First-principles data

RPBE//r2SCAN+rVV10 run on H-passivated Ge(110), one H per top Ge, with 8.8 nm⁻² O added by adsorption, removal of one surface atom as Ge(g), 1.36 nm² supercell (remark: not checked against measurements; an upper bound) finished: energy cost of removal at the easiest site found, with any ligands abstracted from the surface = 4.51 eV